AgHgSI [Pmma, No. 51], +2.4% (001) biaxial strain, out-of-plane dimension fixed by GGA-PBEsol (remark: doubtful: it relaxed to a cell whose proportions differ from the given one's by over 8%) → hole mass (harmonic mean over directions) 1.323 m_e, energy relative to the unstrained cell 6.135 meV/atom, mean in-plane stress, positive in tension 1.490 GPa
InAl<sub>6</sub>BN<sub>8</sub> [P3m1, No. 156] by HSE → calculated smallest direct gap 2.578 eV, hole mass (harmonic mean over directions) 0.785 m_e
TiVSn<sub>2</sub>S<sub>8</sub> [P-3m1, No. 164], -3.6% (0001) biaxial strain, out-of-plane dimension fixed by rVV10 → mean distance to the nearest neighbour 2.486 Å, shortest distance from V to its first shell of neighbours 2.416 Å, longest distance from V to its first shell of neighbours 2.416 Å
Mg<sub>3</sub>Zn<sub>3</sub>Se<sub>4</sub>Te<sub>2</sub> [P3m1, No. 156] by M06 → calculated smallest direct gap 2.459 eV
VGa [Cmcm] by r²SCAN → calculated band gap 0.0 eV; vs experimental value: VGa (phase not stated): band gap = 0 eV (a metal, no gap)
Cu<sub>3</sub>Co<sub>5</sub> [Pmm2, No. 25] by MACE-MPA-0 (machine-learned potential) → volume 11 Å³/atom
Mg<sub>4</sub>SSe<sub>2</sub>Te [R3m, No. 160] by r²SCAN → calculated band gap 2.1 eV
BaMnZnF<sub>6</sub> [P312, No. 149] by GGA-PBEsol (remark: doubtful) → hole mass (harmonic mean over directions) 8.832 m_e